Simulation summary

Calculations on PtCuAl in C2/m, No. 12 with r²SCAN yield a nearest-neighbour Pt–Al distance of 2.54 Å and a minimum Cu–Cu interatomic distance of 2.63 Å.
With r2SCAN+U, we obtain for LiPbCrO4 in Imma, No. 74 a ΔE_hull of 104 meV/atom, a theoretical density of 6.42 g/cm³ and a formation energy with SOC of -1.761 eV atom⁻¹.
With r²SCAN, we obtain for CaAgSb in P-62m, No. 189 a real permittivity ε′ at 633 nm of 21 and an imaginary relative permittivity (2nk) at 633 nm of 11.
With r2SCAN+rVV10 shifted to the HSE06 gap, we obtain for FrPbBiCl6 in P312, No. 149 a refractive index at 589 nm (E ⊥ c) of 1.88 and a n_c(589 nm) of 1.87.
With r²SCAN, we obtain for Ca2La5Si2 in Cmce, No. 64 an avg. Bader vol. (Ca) of 36.0 Å3, an avg. Bader vol. (La) of 38.2 Å3 and an avg. Bader vol. (Si) of 28.8 Å3.
With r²SCAN, we obtain for SrIr3Sn2 in P6/mmm, No. 191 an interband ε_2 at 0.5 eV of 54, an interband ε_2 at 0.75 eV of 44, an interband ε_2 at 1 eV of 32, an interband ε_2 at 1.25 eV of 22, an interband ε_2 at 1.5 eV of 15 and an interband ε_2 at 2 eV of 17.
With r2SCAN shifted to the HSE06 gap, we obtain for RbNb(AsO4)2 in C2/m a static refractive index n(0) of 1.77, an ε_∞ of 3.14, a n(589 nm) of 1.81, a long-wavelength refractive-index anisotropy of 0.033, a Δn at 589 nm of 0.035 and an Abbe number V_d of 28.
With r2SCAN+rVV10, we obtain for C12H17FN2O3 in P-1, No. 2 a ΔE_hull of 176 meV/atom, a cohesive energy of the solid of 4.66 eV atom⁻¹ and a theoretical density of 1.44 g/cm³.
With r²SCAN, we obtain for Co4Ir in I4/m, No. 87 a minimum Co–Co interatomic distance of 2.50 Å and a nearest-neighbour Co–Ir distance of 2.55 Å.
Calculations on MnGe2O6 in P4_2/mnm, No. 136 with r2SCAN+U yield an O 2p electron count per atom (filled states) of 5.0 and a VBM-referenced center of mass of the occupied O 2p partial DOS of -3.44 eV.
Calculations on V12Ga3Ge in Pmmm with r²SCAN yield a spontaneous magnetization of 0.30 T and a spin polarization at E_F of -30 %.
With r²SCAN, we obtain for CaNi2Cu in R3m, No. 160 an interband ε_2 at 3 eV of 9.1 and an interband ε_2 at 5 eV of 4.0.
Calculations on SrAg2O3 in Pmmn, No. 59 with r²SCAN yield an interband ε_2 at 0.5 eV of 1.3, an interband ε_2 at 0.75 eV of 0.04, an interband ε_2 at 1 eV of 0.00, an interband ε_2 at 1.25 eV of 0.01, an interband ε_2 at 1.5 eV of 0.40 and an interband ε_2 at 2 eV of 3.6.
Calculations on K4Ag3O6 in C2/m, No. 12 with r²SCAN yield a spacing between the uppermost valence band and the next one of like spin of 1.17 eV.
With r²SCAN, we obtain for YCrIn5 in P4/mmm, No. 123 an average net Bader charge per Y atom of 1.50 e, an average net Bader charge per Cr atom of 0.37 e and an average net Bader charge per In atom of -0.37 e.
With r2SCAN+rVV10, we obtain for CsTl2SbCl6 in R3 an energy separation between the two highest valence bands of 0.45 eV.
With r²SCAN, we obtain for Sn-119 Mossbauer data on Hf2SnN in R3m, No. 160 an isomer shift (IS) at the Sn site relative to CaSnO3 or SnO2 of 1.95 mm/s, a QS(Sn) of 2.05 mm/s, a principal EFG component V_zz at the Sn site of -24.8 ×10²¹ V/m² and an EFG asymmetry (Sn) of 0.00.
With r²SCAN, we obtain for RbCoOsP2 in I-4m2 an unscreened free-electron (Drude) plasma energy of 2.61 eV, an unscreened plasma energy (minimum over polarisation directions) of 0.86 eV, an energy of the lowest-lying plasmon of 15.35 eV, an absorptance averaged over the solar spectrum in the opaque limit of 61 %, a daylight transmittance of a 10 nm film of 28 % and a width of the photon-energy range with hyperbolic dispersion of 0.03 eV.
With r2SCAN+rVV10, we obtain for Ba2SrAg3Bi4 in P-4m2, No. 115 a nearest-neighbour Ag–Bi distance of 2.81 Å, a nearest-neighbour Sr–Bi distance of 3.19 Å and a nearest-neighbour Ba–Ag distance of 3.77 Å.
Calculations on SrCaCuAu in Amm2 with r²SCAN yield a wavelength of the dip in reflectivity of 630 nm and a R_min at the reflectivity dip of 50 %.
With r²SCAN, we obtain for CuAlSiSe4 in I-4, No. 82 a bulk modulus B of 45.1 GPa.
Calculations on AgXeF9 in I4/m, No. 87 with r2SCAN+rVV10 yield an Ag 4d electron count per atom (filled states) of 8.9, a VBM-referenced center of mass of the occupied Ag 4d partial DOS of -2.93 eV, a Xe 5p electron count per atom (filled states) of 2.2, a VBM-referenced center of mass of the occupied Xe 5p partial DOS of -8.11 eV, a F 2p electron count per atom (filled states) of 5.5 and a VBM-referenced center of mass of the occupied F 2p partial DOS of -3.09 eV.
Calculations on SnVBr4 in P2/m, No. 10 with r2SCAN+U+rVV10 shifted to the HSE06 gap yield a static refractive index n(0) of 2.17, an ε_∞ of 4.72, a n(589 nm) of 2.28, a long-wavelength refractive-index anisotropy of 0.150, a Δn at 589 nm of 0.169 and a direct absorption edge (α = 1 μm⁻¹) of 3.05 eV.
With r2SCAN+rVV10 shifted to the HSE06 gap, we obtain for C4H9B5La2O15 in Cc, No. 9 a direct absorption edge (α = 1 μm⁻¹) of 6.64 eV, a calculated E_onset − E_g of 0.07 eV, a direct absorption edge (α = 10 μm⁻¹) of 7.23 eV, a direct optical absorption coefficient α at λ = 589 nm of 0.00 per μm and a η_max of an ideal 0.5 μm thick solar cell (direct transitions only) of 0.0 %.
Calculations on Zr2NiAu3Al2 in P3m1 with r²SCAN yield a calculated E_g (with SOC) of 0.00 eV.
With r²SCAN, we obtain for Pd9Au2In in P4/mmm, No. 123 a DOS at E_F with SOC of 0.96 per eV per atom.
With r2SCAN+rVV10, we obtain for (H3O)CdCl3 in Pnma a m_e* of 0.45 m_e.
With r2SCAN+U, we obtain for CoAuF5 in C2/c, No. 15 a volume per atom of 14.1 Å3/atom.
Calculations on Pd6GeAs2 in P-62m, No. 189 with r²SCAN yield a calculated E_gap of 0.00 eV.
Calculations on Sc2PtAg in Fm-3m, No. 225 with r²SCAN yield a real permittivity ε′ at 633 nm of -2.3 and an imaginary relative permittivity (2nk) at 633 nm of 5.9.
Calculations on RuIr8 in I4/mmm, No. 139 with r²SCAN yield a calculated E_g (with SOC) of 0.00 eV.
With r2SCAN+U, we obtain for CaU2O6 in Immm, No. 71 an avg. Bader vol. (Ca) of 11.0 Å3, an avg. Bader vol. (U) of 14.8 Å3 and an avg. Bader vol. (O) of 12.6 Å3.